Computed values

Compound  Symmetry  Functional  Heyd–Scuseria–Ernzerhof (HSE06) energy gap Eg [eV]
Mn3O5  P-1  HSE06  2.73
ordered Ba0.5Sr0.5NiO2  #12  HSE06  1.09
FeV2O4  I41/amd  HSE06  1.53
CsBrCl  #139  HSE06  3.39
EuB2O3F2  P31m  HSE06  4.92
ReMnLi2O6  #146  HSE06  0.92
ScNi3Li4O8  #166  HSE06  1.61
Rb2LiCoF6  R-3m  HSE06  3.64
Co7Na5F24  #2  HSE06  1.52
MoCu2I2Cl3  #38  HSE06  1.43
U2CeO6  #164  HSE06  0.00
Mn6Ca2SrP6  #148  HSE06  0.79
PdCoTl2F6  #123  HSE06  3.34
FeCsO2  #19  HSE06  4.75
TcTiMn2O6  #146  HSE06  3.00
matlockite-type EuIF  -  HSE06  3.36